Computed values

Calculations on the gas-phase reaction Ga(NH2)(NMe2)2 → Ga(NMe2)2 + NH2 with r2SCAN-D4//PBE0-D3(BJ) (remark: not checked against measurements) yield a bond dissociation enthalpy at 298 K of 340.6 kJ/mol.

With r2SCAN-D4//PBE0-D3(BJ), we obtain for the gas-phase reaction LaCp2H → LaCp2 + H (remark: not checked against measurements) a bond dissociation enthalpy at 298 K of 276.6 kJ/mol.

With r2SCAN-D4//PBE0-D3(BJ), we obtain for the gas-phase reaction MoCl5I → MoCl5 + I a bond dissociation enthalpy at 298 K of 35.1 kJ/mol.

With ωB97M(2)//PBE0-D3(BJ), we obtain for the gas-phase reaction V(OEt)4 → V(OEt)3 + OEt (remark: not checked against measurements) a bond dissociation enthalpy at 298 K of 362.8 kJ/mol.

With r2SCAN-D4//PBE0-D3(BJ), we obtain for the gas-phase reaction Fe(CO)4(PH3) → Fe(CO)3(PH3) + CO (remark: this method missed its lab check; a ground state's spin is unsure) a bond dissociation enthalpy at 298 K of 185.1 kJ/mol.

Calculations on the gas-phase reaction Mo(C2Me2)(CO)5 → Mo(CO)5 + butyne (C2Me2: 2-butyne, butyne: 2-butyne) with CCSD(T)//PBE0-D3(BJ) yield a bond dissociation enthalpy at 298 K of 114.3 kJ/mol.

With r2SCAN-D4//PBE0-D3(BJ), we obtain for the gas-phase reaction Zn(OMe)2 → Zn(OMe) + OMe (remark: not checked against measurements) a bond dissociation enthalpy at 298 K of 318.6 kJ/mol.

With ωB97M-V//PBE0-D3(BJ), we obtain for the gas-phase reaction ReCp(CO)2(CNMe) → ReCp(CO)(CNMe) + CO (CNMe: methyl isocyanide) (remark: not checked against measurements; a ground state's spin is unsure) a bond dissociation enthalpy at 298 K of 283.5 kJ/mol, a ΔrG (298 K, 1 bar) of 238 kJ/mol, a ΔrG (500 K, 1 bar) of 206 kJ/mol and a ΔrG (700 K, 1 bar) of 174 kJ/mol.

Calculations on the gas-phase reaction V(NiPr2)4 → V(NiPr2)3 + NiPr2 with PBE0-D3(BJ) (remark: not checked against measurements) yield a bond dissociation enthalpy at 298 K of 189.8 kJ/mol and an entropy of reaction at 298 K and 1 bar of 249 J/(mol K).

Calculations on the gas-phase reaction SnF4 → SnF3 + F with PBE0-D3(BJ) yield a bond dissociation enthalpy at 298 K of 429.2 kJ/mol and an entropy of reaction at 298 K and 1 bar of 150 J/(mol K).

With CCSD(T)//PBE0-D3(BJ), we obtain for the gas-phase reaction GaF3(PMe3) → GaF3 + PMe3 a bond dissociation enthalpy at 298 K of 156.9 kJ/mol.

Calculations on the gas-phase reaction SnBr4 → SnBr3 + Br with CCSD(T)//PBE0-D3(BJ) yield a bond dissociation enthalpy at 298 K of 289.8 kJ/mol.

Calculations on the gas-phase reaction WOBr4 → WOBr3 + Br with ωB97M-V//PBE0-D3(BJ) yield a bond dissociation enthalpy at 298 K of 178.0 kJ/mol, a ΔrG (298 K, 1 bar) of 131 kJ/mol, a ΔrG (500 K, 1 bar) of 99 kJ/mol and a ΔrG (700 K, 1 bar) of 69 kJ/mol.

Calculations on the gas-phase reaction PtCl3 → PtCl2 + Cl with ωB97M(2)//PBE0-D3(BJ) (remark: not checked against measurements; spin-orbit coupling is treated only roughly) yield a bond dissociation enthalpy at 298 K of 182.7 kJ/mol.

With ωB97M(2)//PBE0-D3(BJ), we obtain for the gas-phase reaction WCl5(AsH3) → WCl5 + AsH3 (remark: this method missed its lab check; spin-orbit coupling is treated only roughly) a bond dissociation enthalpy at 298 K of 55.7 kJ/mol.

Calculations on the gas-phase reaction GaCl2(OSiH3) → GaCl2 + OSiH3 with ωB97M(2)//PBE0-D3(BJ) (remark: not checked against measurements) yield a bond dissociation enthalpy at 298 K of 436.1 kJ/mol.

Calculations on the gas-phase reaction NbF4(OMe) → NbF4 + OMe with PBE0-D3(BJ) (remark: not checked against measurements) yield a bond dissociation enthalpy at 298 K of 363.2 kJ/mol and an entropy of reaction at 298 K and 1 bar of 175 J/(mol K).

Calculations on the gas-phase reaction Ta(NMe2)2 → Ta(NMe2) + NMe2 with ωB97M(2)//PBE0-D3(BJ) (remark: not checked against measurements) yield a bond dissociation enthalpy at 298 K of 413.3 kJ/mol.

Calculations on the gas-phase reaction Ga(allyl) → Ga + allyl with PBE0-D3(BJ) (remark: not checked against measurements) yield a bond dissociation enthalpy at 298 K of 218.0 kJ/mol and an entropy of reaction at 298 K and 1 bar of 119 J/(mol K).

With PBE0-D3(BJ), we obtain for the gas-phase reaction Rh(allyl)(CO)3 → Rh(allyl)(CO)2 + CO (remark: not checked against measurements) a bond dissociation enthalpy at 298 K of 49.2 kJ/mol and an entropy of reaction at 298 K and 1 bar of 146 J/(mol K).

Calculations on the gas-phase reaction WF5(NEt2) → WF5 + NEt2 with CCSD(T)//PBE0-D3(BJ) (remark: not checked against measurements) yield a bond dissociation enthalpy at 298 K of 320.3 kJ/mol.

Calculations on the gas-phase reaction Zr(iBu)4 → Zr(iBu)3 + iBu with PBE0-D3(BJ) (remark: not checked against measurements) yield a bond dissociation enthalpy at 298 K of 290.0 kJ/mol and an entropy of reaction at 298 K and 1 bar of 204 J/(mol K).

With r2SCAN-D4//PBE0-D3(BJ), we obtain for the gas-phase reaction Ti(NMe2)3(OMe) → Ti(NMe2)3 + OMe (remark: not checked against measurements) a bond dissociation enthalpy at 298 K of 430.8 kJ/mol.

With ωB97M(2)//PBE0-D3(BJ), we obtain for the gas-phase reaction V(O)H3 → V(O)H2 + H (remark: not checked against measurements) a bond dissociation enthalpy at 298 K of 227.0 kJ/mol.